Relaxed structures from a DFT study of Ti on Ge's site at the 90° Shockley partial in Ge (Fd-3m)

They can include metastable forms and reference structures, such as a clean host or a free molecule. Learned potentials proposed many of the starting structures, and made any amorphous part.

The defect in the dipole's cell (Ge575Ti), relaxed in r2SCAN:
576
Lattice="19.6782 -19.7375 0.0104 21.9969 19.7375 -0.0297 0 0 16.0607" pbc="T T T"
Ge 20.495 -16.855 0.01
Ge 22.778 -16.016 0.011
Ge 15.714 -13.585 0.008
Ge 22.691 -13.558 0.009
Ge 18.036 -12.747 0.011
Ge 24.971 -12.69 0.007
Ge 11.004 -10.303 0.017
Ge 18.016 -10.278 0.009
Ge 24.951 -10.246 0.005
Ge 20.341 -9.454 0.008
Ge 20.38 -6.991 0.009
Ge 27.281 -6.983 -0.002
Ge 15.735 -6.163 0.004
Ge 22.707 -6.162 0.006
Ge 29.59 -6.184 0.018
Ge 8.613 -6.143 0.009
Ge 15.842 -3.692 0.005
Ge 22.822 -3.702 0.008
Ge 29.645 -3.736 0.036
Ge 3.825 -2.875 0.017
Ge 18.218 -2.882 0.005
Ge 25.156 -2.872 0
Ge 31.916 -2.837 0.044
Ge 18.537 -0.43 0.013
Ge 1.119 0.416 0.021
Ge 20.875 0.415 -0.003
Ge 28.178 2.832 -0.004
Ge 35.471 2.788 -0.013
Ge 7.669 2.918 -0.005
Ge 21.157 2.869 0.007
Ge 14.358 3.017 0.018
Ge 30.586 3.592 0.035
Ge 23.502 3.702 0.009
Ge 37.784 3.683 -0.015
Ge 16.662 3.76 0.005
Ge 30.636 6.095 0.026
Ge 16.722 6.196 0.004
Ge 23.61 6.164 0.004
Ge 32.987 6.925 -0.007
Ge 19.027 7.002 -0.001
Ge 25.95 6.979 0.009
Ge 19.049 9.45 -0.003
Ge 25.982 9.448 0
Ge 14.458 10.25 0.016
Ge 21.351 10.281 -0.008
Ge 28.315 10.264 0.009
Ge 14.433 12.682 0.04
Ge 21.314 12.738 -0.016
Ge 28.29 12.742 -0.006
Ge 23.618 13.566 -0.015
Ge 23.519 16.025 -0.021
Ge 3.487 -0.412 0.077
Ge 7.948 0.45 0.072
Ge 13.93 0.639 0.278
Ge 32.663 -0.504 0.836
Ge 11.608 0.647 1.307
Ge 34.917 -0.648 1.81
Ge 11.041 2.999 1.842
Ge 12.201 -6.084 1.944
Ge 12.239 -3.578 1.876
Ge 39.33 0.414 1.943
Ge 8.714 7.071 1.937
Ge 17.025 -16.859 2.008
Ge 19.323 -16.019 2.017
Ge 19.225 -13.561 2.015
Ge 26.122 -13.524 1.999
Ge 14.497 -12.802 2.017
Ge 21.529 -12.734 2.013
Ge 14.5 -10.303 2.01
Ge 21.501 -10.276 2.012
Ge 28.379 -10.244 1.982
Ge 16.84 -9.467 2.02
Ge 30.693 -9.491 2
Ge 9.838 -9.437 2.026
Ge 23.805 -9.439 2.013
Ge 30.692 -7.071 2.006
Ge 16.88 -6.986 2.023
Ge 23.839 -6.987 2.014
Ge 9.845 -6.926 2.012
Ge 19.226 -6.172 2.019
Ge 26.149 -6.167 2.006
Ge 5.033 -3.685 2.03
Ge 19.339 -3.705 2.024
Ge 26.247 -3.713 2.012
Ge 35.244 -3.048 2.004
Ge 21.69 -2.876 2.015
Ge 28.558 -2.906 2.045
Ge 7.356 -2.825 2.042
Ge 14.686 -2.818 1.99
Ge 21.968 -0.42 2.012
Ge 28.808 -0.443 2.006
Ge 17.503 0.418 2.043
Ge 24.331 0.416 1.981
Ge 4.258 2.889 2.012
Ge 17.722 2.875 2.016
Ge 24.649 2.868 2.015
Ge 34.152 3.517 1.997
Ge 20.043 3.701 2.016
Ge 27.034 3.661 2.021
Ge 6.504 3.77 1.979
Ge 13.271 3.895 1.999
Ge 34.152 6.043 1.995
Ge 27.119 6.14 2.013
Ge 20.148 6.158 2.007
Ge 13.297 6.3 2.009
Ge 29.481 6.931 2.046
Ge 15.609 7.028 2.011
Ge 22.466 6.994 2.009
Ge 29.504 9.435 2.018
Ge 15.613 9.455 2.015
Ge 22.5 9.456 2.003
Ge 17.904 10.276 2.001
Ge 24.82 10.283 2.004
Ge 17.866 12.721 1.991
Ge 24.795 12.75 1.998
Ge 20.151 13.556 1.99
Ge 27.115 13.584 2
Ge 20.047 16.008 1.975
Ge 22.325 16.85 1.981
Ge 21.99 19.31 1.978
Ge 32.963 -6.23 2.059
Ge 32.941 -3.783 2.077
Ge 15.185 -0.387 2.088
Ge 4.662 0.437 2.084
Ge 31.686 2.764 2.114
Ge 7.078 -0.354 2.195
Ge 31.1 0.345 2.482
Ge 11.746 -0.357 3.612
Ge 11.135 -2.765 3.912
Ge 38.224 -0.435 3.94
Ge 35.848 0.375 3.861
Ge 9.883 3.854 3.862
Ge 9.87 6.278 3.921
Ge 20.501 -16.85 4.025
Ge 22.781 -16.011 4.029
Ge 15.727 -13.58 4.019
Ge 22.684 -13.56 4.022
Ge 18.047 -12.748 4.022
Ge 24.973 -12.729 4.017
Ge 11.007 -10.302 4.029
Ge 18.023 -10.282 4.022
Ge 24.938 -10.284 4.016
Ge 20.345 -9.46 4.021
Ge 27.231 -9.466 3.998
Ge 13.336 -9.429 4.009
Ge 20.382 -6.998 4.022
Ge 27.237 -7.038 4.011
Ge 13.355 -6.924 3.987
Ge 29.547 -6.304 4.009
Ge 22.703 -6.166 4.02
Ge 8.684 -6.053 4.031
Ge 15.719 -6.132 4.029
Ge 29.575 -3.898 4.025
Ge 36.35 -3.796 4.034
Ge 15.798 -3.65 4.037
Ge 22.811 -3.708 4.02
Ge 8.671 -3.531 4.023
Ge 3.798 -2.883 4.024
Ge 18.195 -2.866 4.035
Ge 25.133 -2.883 4.016
Ge 3.461 -0.42 4.027
Ge 25.365 -0.425 4.014
Ge 1.128 0.424 3.996
Ge 27.68 0.384 3.991
Ge 35.489 2.835 3.976
Ge 14.294 2.906 3.983
Ge 21.163 2.871 4.025
Ge 7.616 3.018 4.014
Ge 16.609 3.702 4.019
Ge 23.508 3.703 4.02
Ge 37.809 3.691 3.984
Ge 16.701 6.154 4.014
Ge 23.618 6.17 4.015
Ge 32.996 6.926 4.012
Ge 19.01 6.977 4.012
Ge 25.96 6.99 4.015
Ge 12.159 7.07 4.013
Ge 19.039 9.429 4.003
Ge 12.154 9.489 4.017
Ge 25.999 9.468 4.01
Ge 14.463 10.254 4.018
Ge 21.34 10.269 4.008
Ge 28.337 10.303 4.015
Ge 14.445 12.683 4.032
Ge 21.307 12.727 3.999
Ge 28.337 12.799 4.005
Ge 16.728 13.506 4.017
Ge 23.607 13.557 4
Ge 23.502 16.015 3.989
Ge 18.909 16.844 3.989
Ge 31.803 -2.993 4.14
Ge 18.508 -0.413 4.096
Ge 14.043 0.443 4.069
Ge 20.877 0.416 4.054
Ge 28.163 2.82 4.056
Ge 30.64 6.091 4.084
Ge 30.604 3.588 4.151
Ge 8.043 0.629 4.3
Ge 31.22 -0.663 4.753
Ge 10.355 0.639 5.341
Ge 28.923 -0.644 5.81
Ge 34.936 -0.457 5.934
Ge 39.373 0.416 5.949
Ge 10.918 2.981 5.871
Ge 17.015 -16.861 6.03
Ge 19.316 -16.026 6.035
Ge 19.221 -13.566 6.035
Ge 26.117 -13.512 6.04
Ge 14.554 -12.739 6.028
Ge 21.525 -12.742 6.033
Ge 14.529 -10.261 6.015
Ge 21.492 -10.285 6.032
Ge 28.383 -10.26 6
Ge 23.796 -9.459 6.024
Ge 30.684 -9.465 6.033
Ge 9.838 -9.441 6.038
Ge 16.863 -9.446 6.027
Ge 16.897 -6.977 6.026
Ge 23.82 -7.011 6.029
Ge 30.683 -7.044 6.037
Ge 9.846 -6.935 6.035
Ge 19.24 -6.167 6.029
Ge 26.125 -6.206 6.02
Ge 12.197 -6.09 6.011
Ge 26.187 -3.77 6.028
Ge 5.011 -3.703 6.025
Ge 19.353 -3.706 6.031
Ge 12.227 -3.587 5.987
Ge 28.488 -3.026 6.011
Ge 21.702 -2.874 6.032
Ge 35.182 -2.931 6.006
Ge 7.316 -2.82 6.019
Ge 24.335 0.425 6.042
Ge 4.259 2.9 6.028
Ge 17.707 2.869 6.033
Ge 24.636 2.878 6.036
Ge 13.23 3.74 5.999
Ge 20.037 3.695 6.03
Ge 27.006 3.69 6.037
Ge 34.319 3.671 6.025
Ge 6.511 3.791 6.043
Ge 34.231 6.147 6.014
Ge 13.264 6.186 6.005
Ge 20.142 6.157 6.023
Ge 27.108 6.161 6.031
Ge 8.727 7.044 5.957
Ge 15.574 6.98 6.016
Ge 22.464 6.985 6.023
Ge 15.597 9.418 6.016
Ge 22.497 9.448 6.016
Ge 29.495 9.461 6.03
Ge 17.9 10.234 6.013
Ge 24.817 10.272 6.017
Ge 17.88 12.674 6.006
Ge 24.786 12.739 6.008
Ge 20.154 13.551 6.005
Ge 27.104 13.569 6.009
Ge 20.069 16.009 5.996
Ge 22.345 16.852 6.002
Ge 22.048 19.32 5.985
Ge 32.986 -6.281 6.057
Ge 32.968 -3.861 6.081
Ge 14.643 -2.816 6.072
Ge 6.792 -0.382 6.128
Ge 22 -0.422 6.052
Ge 4.483 0.431 6.067
Ge 17.337 0.424 6.11
Ge 31.996 2.81 6.131
Ge 29.46 6.974 6.053
Ge 14.906 -0.349 6.21
Ge 32.666 0.4 6.356
Ge 10.225 -0.389 7.621
Ge 10.854 -2.801 7.917
Ge 27.961 0.349 7.909
Ge 36.045 0.376 7.929
Ge 9.885 3.839 7.913
Ge 20.492 -16.855 8.049
Ge 22.775 -16.019 8.046
Ge 15.732 -13.565 8.043
Ge 22.688 -13.56 8.042
Ge 18.05 -12.737 8.045
Ge 24.969 -12.695 8.039
Ge 11.01 -10.293 8.047
Ge 18.023 -10.27 8.042
Ge 24.946 -10.252 8.036
Ge 13.348 -9.453 8.026
Ge 20.345 -9.45 8.041
Ge 27.248 -9.435 8.009
Ge 13.383 -6.964 8.003
Ge 20.382 -6.987 8.043
Ge 27.273 -6.995 8.026
Ge 15.74 -6.159 8.036
Ge 22.707 -6.162 8.039
Ge 29.582 -6.201 8.044
Ge 8.613 -6.141 8.039
Ge 29.622 -3.757 8.046
Ge 36.345 -3.808 7.982
Ge 8.528 -3.664 8.028
Ge 15.845 -3.689 8.039
Ge 22.818 -3.7 8.045
Ge 18.222 -2.879 8.042
Ge 25.15 -2.874 8.036
Ge 25.538 -0.429 7.991
Ge 38.346 -0.439 7.979
Ge 20.891 0.415 8.049
Ge 28.211 2.82 8.003
Ge 35.523 2.816 8.033
Ge 7.666 2.918 8.026
Ge 21.158 2.869 8.042
Ge 14.356 3.017 8.048
Ge 23.502 3.701 8.044
Ge 37.823 3.705 8.026
Ge 16.659 3.762 8.035
Ge 30.649 6.1 8.039
Ge 16.719 6.199 8.031
Ge 23.609 6.164 8.036
Ge 9.861 6.261 7.966
Ge 33 6.938 8.021
Ge 12.16 7.035 8.008
Ge 19.025 7.001 8.031
Ge 25.948 6.978 8.039
Ge 19.048 9.448 8.029
Ge 25.98 9.449 8.03
Ge 12.157 9.457 8.014
Ge 14.468 10.221 8.027
Ge 21.349 10.281 8.023
Ge 28.311 10.273 8.037
Ge 14.456 12.643 8.036
Ge 21.315 12.738 8.017
Ge 28.287 12.749 8.023
Ge 16.731 13.495 7.998
Ge 23.618 13.567 8.019
Ge 23.521 16.027 8.016
Ge 18.908 16.831 7.998
Ge 31.938 -3.016 8.118
Ge 3.826 -2.874 8.052
Ge 3.484 -0.412 8.12
Ge 18.548 -0.427 8.056
Ge 1.114 0.415 8.075
Ge 7.943 0.45 8.102
Ge 30.621 3.597 8.064
Ge 13.928 0.638 8.309
Ge 32.544 -0.675 8.565
Ge 11.605 0.647 9.336
Ge 34.787 -0.648 9.744
Ge 12.238 -3.577 9.907
Ge 11.04 2.999 9.873
Ge 26.12 -13.526 10.031
Ge 14.501 -12.797 10.05
Ge 21.529 -12.734 10.048
Ge 14.503 -10.299 10.043
Ge 21.502 -10.275 10.045
Ge 28.375 -10.25 10.014
Ge 30.686 -9.496 10.033
Ge 23.807 -9.437 10.046
Ge 30.685 -7.076 10.038
Ge 23.843 -6.985 10.046
Ge 9.846 -6.924 10.043
Ge 26.155 -6.164 10.036
Ge 12.201 -6.082 9.975
Ge 26.254 -3.71 10.043
Ge 35.244 -3.037 10.003
Ge 14.685 -2.817 10.022
Ge 28.853 -0.453 10.05
Ge 24.414 0.407 10.029
Ge 39.319 0.407 10.038
Ge 4.257 2.887 10.046
Ge 17.72 2.88 10.049
Ge 24.666 2.865 10.039
Ge 34.176 3.528 10.033
Ge 27.052 3.65 10.034
Ge 20.043 3.703 10.048
Ge 6.503 3.769 10.012
Ge 13.269 3.895 10.029
Ge 27.127 6.133 10.034
Ge 34.159 6.052 10.025
Ge 20.146 6.159 10.04
Ge 13.296 6.3 10.04
Ge 15.608 7.026 10.041
Ge 22.465 6.995 10.04
Ge 8.712 7.065 9.969
Ge 29.503 9.442 10.038
Ge 15.613 9.452 10.045
Ge 22.498 9.457 10.034
Ge 17.904 10.275 10.034
Ge 24.819 10.283 10.034
Ge 17.865 12.718 10.029
Ge 24.794 12.749 10.03
Ge 20.15 13.554 10.025
Ge 27.115 13.584 10.033
Ge 20.048 16.005 10.016
Ge 22.325 16.848 10.021
Ge 21.985 19.308 10.044
Ge 17.024 -16.863 10.06
Ge 19.322 -16.021 10.059
Ge 19.224 -13.562 10.052
Ge 16.843 -9.464 10.052
Ge 9.839 -9.434 10.056
Ge 16.883 -6.983 10.056
Ge 32.997 -6.36 10.075
Ge 19.231 -6.169 10.054
Ge 33.016 -3.961 10.064
Ge 5.032 -3.685 10.064
Ge 19.346 -3.7 10.061
Ge 21.701 -2.871 10.055
Ge 28.572 -2.909 10.064
Ge 7.355 -2.825 10.074
Ge 15.184 -0.386 10.12
Ge 22.02 -0.419 10.055
Ge 4.665 0.436 10.121
Ge 17.5 0.423 10.076
Ge 31.719 2.787 10.136
Ge 29.482 6.942 10.055
Ge 7.08 -0.354 10.229
Ge 31.183 0.356 10.238
Ge 11.744 -0.357 11.642
Ge 11.134 -2.765 11.942
Ge 35.618 0.282 11.948
Ge 9.884 3.852 11.893
Ge 24.976 -12.722 12.049
Ge 24.945 -10.275 12.048
Ge 27.24 -9.453 12.03
Ge 13.334 -9.431 12.04
Ge 27.254 -7.019 12.043
Ge 13.355 -6.925 12.018
Ge 29.563 -6.269 12.047
Ge 38.092 -0.45 11.987
Ge 1.135 0.424 12.041
Ge 35.437 2.774 12.031
Ge 14.293 2.907 12.014
Ge 7.617 3.016 12.046
Ge 23.517 3.701 12.045
Ge 37.767 3.658 12.026
Ge 16.698 6.161 12.05
Ge 23.622 6.168 12.042
Ge 9.87 6.275 11.952
Ge 32.992 6.924 12.041
Ge 19.008 6.98 12.044
Ge 25.966 6.984 12.039
Ge 12.158 7.068 12.045
Ge 19.036 9.431 12.038
Ge 12.152 9.486 12.049
Ge 26.001 9.464 12.036
Ge 21.338 10.269 12.041
Ge 28.34 10.298 12.044
Ge 21.304 12.726 12.034
Ge 28.338 12.795 12.035
Ge 16.718 13.516 12.046
Ge 23.606 13.554 12.034
Ge 23.499 16.011 12.026
Ge 18.891 16.847 12.02
Ge 20.504 -16.851 12.062
Ge 22.784 -16.008 12.063
Ge 15.705 -13.605 12.055
Ge 22.688 -13.556 12.055
Ge 18.031 -12.762 12.057
Ge 11.007 -10.304 12.059
Ge 18.017 -10.292 12.055
Ge 20.343 -9.462 12.053
Ge 20.388 -6.998 12.054
Ge 22.712 -6.16 12.054
Ge 8.684 -6.055 12.062
Ge 15.718 -6.133 12.06
Ge 29.597 -3.845 12.063
Ge 36.328 -3.779 12.059
Ge 15.797 -3.65 12.069
Ge 22.833 -3.701 12.056
Ge 8.671 -3.533 12.054
Ge 31.906 -3.136 12.067
Ge 3.796 -2.886 12.06
Ge 18.194 -2.864 12.065
Ge 25.165 -2.869 12.056
Ge 3.466 -0.423 12.066
Ge 18.513 -0.411 12.123
Ge 25.487 -0.42 12.074
Ge 14.039 0.444 12.098
Ge 20.888 0.415 12.077
Ge 27.855 0.381 12.111
Ge 28.179 2.839 12.08
Ge 21.17 2.871 12.052
Ge 16.607 3.708 12.051
Ge 30.634 6.113 12.087
Ge 14.468 10.232 12.062
Ge 14.452 12.652 12.087
Ge 30.583 3.626 12.158
Ge 31.82 -0.731 12.336
Ge 8.049 0.628 12.331
Ge 10.359 0.639 13.374
Ge 10.92 2.981 13.902
Ge 14.51 -10.289 14.045
Ge 28.382 -10.262 14.032
Ge 12.195 -6.092 14.042
Ge 12.225 -3.588 14.017
Ge 35.157 -2.912 14.034
Ge 7.317 -2.822 14.05
Ge 29.203 -0.521 13.994
Ge 34.455 -0.513 14.014
Ge 39.323 0.401 13.959
Ge 13.231 3.74 14.03
Ge 34.182 6.083 14.046
Ge 13.265 6.186 14.037
Ge 8.727 7.044 13.987
Ge 22.499 9.446 14.046
Ge 17.895 10.241 14.046
Ge 24.82 10.268 14.046
Ge 17.869 12.683 14.037
Ge 24.788 12.735 14.038
Ge 20.146 13.554 14.038
Ge 27.106 13.564 14.04
Ge 20.05 16.011 14.029
Ge 22.331 16.85 14.032
Ge 22.018 19.315 14.007
Ge 16.999 -16.873 14.059
Ge 19.304 -16.031 14.065
Ge 19.217 -13.57 14.065
Ge 26.118 -13.511 14.07
Ge 14.513 -12.78 14.059
Ge 21.524 -12.738 14.064
Ge 21.499 -10.278 14.063
Ge 16.847 -9.464 14.058
Ge 30.679 -9.467 14.063
Ge 9.837 -9.445 14.068
Ge 23.807 -9.442 14.055
Ge 16.89 -6.989 14.055
Ge 23.845 -6.987 14.06
Ge 30.675 -7.048 14.073
Ge 9.845 -6.938 14.065
Ge 32.972 -6.293 14.103
Ge 19.235 -6.174 14.058
Ge 26.158 -6.163 14.053
Ge 32.965 -3.877 14.129
Ge 5.014 -3.708 14.056
Ge 19.353 -3.71 14.058
Ge 26.263 -3.714 14.058
Ge 21.704 -2.875 14.059
Ge 28.581 -2.91 14.067
Ge 14.64 -2.817 14.101
Ge 22.01 -0.423 14.071
Ge 4.496 0.432 14.096
Ge 17.33 0.426 14.132
Ge 24.351 0.422 14.058
Ge 31.83 2.694 14.117
Ge 4.264 2.9 14.058
Ge 17.708 2.87 14.062
Ge 24.641 2.877 14.062
Ge 34.201 3.582 14.056
Ge 20.04 3.695 14.055
Ge 27.008 3.693 14.067
Ge 6.515 3.792 14.073
Ge 20.144 6.157 14.052
Ge 27.108 6.161 14.06
Ge 15.573 6.984 14.058
Ge 22.467 6.984 14.05
Ge 29.463 6.964 14.083
Ge 15.594 9.424 14.069
Ge 29.496 9.453 14.06
Ge 6.8 -0.384 14.159
Ge 14.902 -0.349 14.237
Ti 31.807 0.149 14.611
Ge 10.228 -0.39 15.653
Ge 10.855 -2.802 15.948
Ge 35.905 0.337 15.871
Ge 9.887 3.841 15.943
Ge 27.252 -9.426 16.039
Ge 13.38 -6.97 16.032
Ge 36.318 -3.797 16.015
Ge 25.495 -0.426 16.036
Ge 38.257 -0.437 15.971
Ge 27.896 0.367 15.967
Ge 9.863 6.263 15.996
Ge 12.162 7.036 16.038
Ge 12.157 9.457 16.043
Ge 16.717 13.505 16.029
Ge 18.886 16.84 16.028
Ge 13.341 -9.461 16.055
Ge 8.53 -3.666 16.058
